First-principles data

Within r2SCAN+U, triclinic Sn₁₁Ni₁₀K₁₈O₄₀ (P1, triclinic) is found to have an energy above competing phases of 24 meV/atom.
Within r2SCAN meta-GGA, trigonal Ta₄Zr₅C₅N₄ (P3̄m1, trigonal) (no spin) is found to have a calculated band gap of 0.00 eV.
The (02-21) surface of CoNi3As8 (R-3) (no spin) was studied in r2SCAN meta-GGA, where its surface energy equals 1.08 J/m².
Within r2SCAN meta-GGA, cubic SnGe₄Si₃(3 1 1) surface (P4̄3m, cubic) (remark: may be polar) is found to have a surface energy of 1.10 J/m².
Within r2SCAN meta-GGA, trigonal WTaTiC₃ (P3m1, trigonal) is found to have a magnetic moment of 0.00 μB per atom.
Within HSE06 hybrid DFT, triclinic Ta₇IrSr₁₂O₃₂ (P1, triclinic) (remark: the magnetic order is undecided) is found to have a largest atomic moment of 0.82 μB and a magnetisation of 0.03 T.
Within the study of a defect (r2SCAN+rVV10, against HSE06's band edges), a H interstitial in cubic AuSr₂As (Fm3̄m, cubic) is found to have a defect's formation energy in mid-gap, under the growth that favours it of 1.42 eV.
hexagonal Ni₃Co₂Te (P6₃/m, hexagonal) was studied in r2SCAN meta-GGA, where its bulk modulus equals 114 GPa.
hexagonal AlBeNd₃Se₃S₄ (P6₃mc, hexagonal) was studied in r2SCAN meta-GGA, where its formation energy equals -1.90 eV per atom.
α-Pt₁₂Si₅ was studied in r2SCAN meta-GGA, where its magnetic moment equals 0.00 μB per atom.
Within r2SCAN meta-GGA, tetragonal Cu₂MgSc₂ (P4/mbm, tetragonal) is found to have a shear modulus of 22 GPa and a Young's modulus of 60 GPa.
Within r2SCAN+rVV10, tetragonal HgAg₂SiTe₄ (I4̄, tetragonal) is found to have a shear modulus of 14 GPa and a Young's modulus of 38 GPa.
Within r2SCAN meta-GGA, tetragonal Al₃PtBa (I4mm, tetragonal) is found to have a magnetic moment of 0.00 μB per atom.
trigonal NbB₂ (P3̄m1, trigonal) was studied in DFT (PBEsol), where its magnetic moment equals 0.00 μB per atom.
Within r2SCAN meta-GGA, o'-P₂O₅(1 0 0) surface is found to have a surface energy of 0.23 J/m².
Within r2SCAN+U, rhombohedral Bi₇Ba₇O₁₈ (R3̄, rhombohedral) is found to have a volume of 18.6 Å³ per atom.
Within r2SCAN meta-GGA, KFe12As6 (P-31m) is found to have a magnetic moment of 1.60 μB per atom.
monoclinic Nb₂Sr₄Rb₃Cs₃O₁₂ (C2/m, monoclinic) was studied in r2SCAN+rVV10, where its shear modulus equals 41 GPa and its Young's modulus equals 104 GPa.
monoclinic RbAsSe₂ (P2₁/c, monoclinic) was studied in r2SCAN meta-GGA, where its formation energy equals -0.72 eV per atom.
Within HSE06 hybrid DFT, K3PO4 (Pnma) is found to have a calculated band gap of 6.23 eV.
rhombohedral Na₂HfB₂O₆ (R3̄, rhombohedral) was studied in r2SCAN+rVV10, where its shear modulus equals 47 GPa and its Young's modulus equals 120 GPa.
Within r2SCAN+rVV10, trigonal AlGa₂S₄ (P3̄m1, trigonal) is found to have a formation energy of -0.94 eV per atom.
Within r2SCAN meta-GGA, orthorhombic NiP₂ (Pnma, orthorhombic) is found to have a density of 4.49 g/cm³, an energy above competing phases of 62 meV/atom, a cohesive energy of 4.18 eV/atom and a states at Fermi level of 0.05 per eV per atom. When NiP2 (phase not stated) is measured, the density is 4.7 g/cm³ (synthesised at 65 kbar).
The (1-10) surface of Cs7Zn12GaSe16 (P1) was studied in r2SCAN+rVV10, where its surface energy equals 0.42 J/m².
Within r2SCAN meta-GGA, Ta5Nb7 (Cmmm) is found to have a shear modulus of 42 GPa and a Young's modulus of 117 GPa.
Hf2MoC3 (P63/mmc) was studied in r2SCAN meta-GGA, where its magnetic moment equals 0.00 μB per atom.
monoclinic CdSi₁₂O₂₄ (Cm, monoclinic) was studied in r2SCAN meta-GGA, where its density equals 2.25 g/cm³, its energy above competing phases equals 37 meV/atom and its cohesive energy equals 6.29 eV/atom.
Within an optimally tuned hybrid (PBE-based), LiBe2BO4 (Pnma) is found to have a calculated excess of the least direct gap over the band gap, by the optimally tuned hybrid of 0.19 eV, a tuned share of exact exchange at short range of 35.7 % and a spread of the Wannier function that it's tuned on of 0.81 Å².
Within r2SCAN+rVV10, RaPb2TeSe2 (Cmcm) is found to have a formation energy of -1.01 eV per atom.
Within r2SCAN meta-GGA, olivine-type ScLiSiO₄ is found to have an electron self-trapping energy of 0.77 eV and a depth of the self-trapped electron's level of 1.92 eV.
Within HSE06 hybrid DFT, Al3SbTe3 (Pna21) is found to have a calculated band gap of 2.01 eV.
cubic CdO₂ (Pa3̄, cubic) was studied in HSEsol, where its calculated band gap equals 3.04 eV.